Computed values

formula; system; method; remark; core-level Cu 2p binding-energy shift (relative to the perfect crystal) [eV]; initial-state part of the Cu 2p shift (relative to the perfect crystal) [eV]; final-state (screening) part of the Cu 2p shift (relative to the perfect crystal) [eV]
cuprite (Cu2O); substitutional Zn impurity at the Cu site, charge +1, atom: Cu with 2 O at 1.83 Å, 2.9 Å from the defect; r2SCAN ΔSCF; such values missed their lab check, which had only other elements; 0.74; 0.86; -0.12